Calculated properties

Calculations on NbSn2 on GaN(0001) with r2SCAN with HSE06 band edges (remark: this method failed its lab check) yield an electron barrier height of 1.41 eV and a hole barrier height of 1.74 eV.

Calculations on AlSb(001) with a GdB2 overlayer with r2SCAN with HSE06 band edges (remark: this method failed its lab check; 4f levels left out) yield an electron barrier height of 0.77 eV and a hole barrier height of 0.80 eV.

With r2SCAN+rVV10 with HSE06 band edges, we obtain for Pm-3m LaPb3(100) on I4/mmm Ba2ZrO4(001) (remark: this method failed a lab check: a barrier's change between two metals on one substrate) an electron barrier height of 0.74 eV and a hole barrier height of 3.87 eV.

Calculations on a 4H-SiC channel with a Sn0.6Sr0.4O1.6 dielectric with r2SCAN with hybrid band edges (remark: a learned potential made the glass; this method failed a lab check: barrier for electrons) yield an electron injection barrier of -1.433 eV.

Calculations on α-Ga2O3(0001) with a VB overlayer with r2SCAN with HSE06 band edges (remark: this method failed its lab check) yield an electron barrier height of -0.04 eV and a hole barrier height of 4.66 eV.

Calculations on AlN(10-10) with a HfGe2 overlayer with r2SCAN with HSE06 band edges (remark: this method failed its lab check) yield an electron barrier height of 2.45 eV and a hole barrier height of 3.16 eV.

Calculations on InAs(110) with an Au3Cu overlayer with r2SCAN with HSE06 band edges (remark: this method failed its lab check) yield an electron barrier height of -0.29 eV and a hole barrier height of 0.53 eV.

With r2SCAN+rVV10 with HSE06 band edges, we obtain for a film of MoSi2(001) on Rb2HgO2(001) (remark: this method failed a lab check: a barrier's change between two metals on one substrate) an electron barrier height of 2.67 eV and a hole barrier height of 0.72 eV.

Calculations on a film of NbP(101) on ZrSiO4(100) with r2SCAN+rVV10 with HSE06 band edges (remark: this method failed a lab check: a barrier's change between two metals on one substrate) yield an electron barrier height of 1.88 eV and a hole barrier height of 4.61 eV.

With r2SCAN with HSE06 band edges, we obtain for AlGaN2(10-10) with a PdCu3 overlayer (remark: this method failed its lab check) an electron barrier height of 2.13 eV and a hole barrier height of 2.05 eV.

With r2SCAN+rVV10 with HSE06 band edges, we obtain for Fd-3m LaRh2(111) on Cmc21 Si2N2O(110) (remark: this method failed a lab check: a barrier's change between two metals on one substrate) an electron barrier height of 2.87 eV and a hole barrier height of 3.78 eV.

Calculations on 4H-SiC(0001) with a RhTe2 overlayer with r2SCAN with HSE06 band edges (remark: this method failed its lab check) yield an electron barrier height of 1.36 eV and a hole barrier height of 1.78 eV.

Calculations on substitutional Ge on the Si site at the TiSi(101)/Si(001) interface (impurity sheet density 1.69×10¹⁴ cm⁻²) with DFT (r2SCAN) (remark: an idealized interface; this method failed its lab check) yield a barrier height for electrons (ΦB,n) of 0.43 eV and a Schottky barrier height for holes of 0.35 eV.

Calculations on a film of Zr(0001) on Ge2Sb2Te5(0001) with r2SCAN+rVV10 with HSE06 band edges (remark: this method failed a lab check: a barrier's change between two metals on one substrate) yield an electron barrier height of 0.03 eV and a hole barrier height of 0.30 eV.

With r2SCAN with HSE06 band edges, we obtain for Ga2AsP(001) with a Pd2Ga overlayer (remark: this method failed its lab check) an electron barrier height of 1.24 eV and a hole barrier height of 0.57 eV.

With r2SCAN with HSE06 band edges, we obtain for ErAs on CdZnTe2(001) (remark: this method failed a lab check: a barrier's change between two contacts on one III–V crystal; this method failed a lab check: a barrier's change between two nitrides or other such compounds on Si or Ge; 4f levels left out) an electron barrier height of 1.35 eV and a hole barrier height of 0.13 eV.